T′-phase lanthanum cuprate ((110)-plane biaxial strain: +2%) was studied in HSE06, where its density of states N(E) averaged over approximately EF ± 0.2 eV equals 0.085 states/eV per atom, its strain-induced change in total energy equals 10.20 meV per atom and its mean biaxial stress (tension positive) equals 5.529 GPa.